| Crystal | Symmetry | System | Method | Shortest Re–As bond length, q = -1 [Å] | off-centre displacement of the Re atom at charge -1 [Å] |
|---|---|---|---|---|---|
| ordered AlSb0.5As0.5 | P-4m2, tetragonal | rhenium substituting for aluminum (Re_{Al}), atomically ordered alloy | DD-RSH-CAM | 2.43 | 0.18 |